When Cs2Ca2NpO6 in C2/m is calculated with r²SCAN+U, the depth of the other spin channel's band edge below the valence band maximum is 0.12 eV and the energy of the other spin channel's band edge above the conduction band minimum is 0.16 eV. We ran r²SCAN+U on CuFe5O8 in F-43m, no. 216 and found that its depth of the other spin channel's band edge below the valence band maximum is 0.26 eV and its energy of the other spin channel's band edge above the conduction band minimum is 0.52 eV.